Simulation summary

When MnRh2Al3 [P4/mmm, tetragonal] (+2% biaxial strain in the (110) plane) is calculated with MACE-MPA-0 (machine-learned potential), the E_strain is 8.689 meV atom⁻¹ and the average in-plane stress (tensile positive) is 4.989 GPa.